- a free-standing (011) film of 12 cation layers cut from polar orthorhombic (Pca21) ZrO2, polar axis c, bare, faces named by its polarization as cut: r2SCAN+rVV10 (remark: not checked against measurements; the film left that phase as it relaxed, and what it became depends on the search) avg. cation Bader charge, cation layer no. 7 from positive polar face 2.67 e, avg. cation Bader charge, cation layer no. 8 from positive polar face 2.67 e, avg. cation Bader charge, cation layer no. 9 from positive polar face 2.67 e, avg. cation Bader charge, cation layer no. 10 from positive polar face 2.66 e, avg. cation Bader charge, cation layer no. 11 from positive polar face 2.64 e, avg. cation Bader charge, cation layer no. 12 from positive polar face 2.62 e
- vacuum-separated Hf0.5Zr0.5O2 (011) slab containing 12 cation planes and constructed from the non-centrosymmetric orthorhombic structure (space group Pca2_1), polar c axis, layer-by-layer Hf/Zr ordering, OH⁻ and H⁺ adsorbed on the positive and negative faces respectively, each at 1 per 37 Å²: r2SCAN+rVV10 (remark: not checked against measurements) avg. cation Bader charge, cation layer no. 7 from positive polar face 2.67 e, avg. cation Bader charge, cation layer no. 8 from positive polar face 2.67 e, avg. cation Bader charge, cation layer no. 9 from positive polar face 2.67 e, avg. cation Bader charge, cation layer no. 10 from positive polar face 2.67 e, avg. cation Bader charge, cation layer no. 11 from positive polar face 2.68 e, avg. cation Bader charge, cation layer no. 12 from positive polar face 2.62 e
- vacuum-separated HfO2 (011) slab containing 8 cation planes and constructed from the non-centrosymmetric orthorhombic structure (space group Pca2_1), polar axis ∥ c, 1×2 cell (74 Å²), OH⁻ adsorption on the (+) face and H⁺ adsorption on the (−) face, 3 each per cell: r2SCAN+rVV10 (remark: not checked against measurements; it may have no barrier to the lower form; only metastable) avg. cation Bader charge, cation layer no. 7 from positive polar face 2.66 e, avg. cation Bader charge, cation layer no. 8 from positive polar face 2.60 e